First-principles data

According to PBEsol, the Co2Si (100) surface (Pnma, orthorhombic) (7.2 Å thick film) has a work function of 4.55 eV.
At the PBE+D3(BJ) level, a sheet of ScSbSe2Te (R3m) (3 layers) (remark: doubtful) shows a work function of 3.72 eV.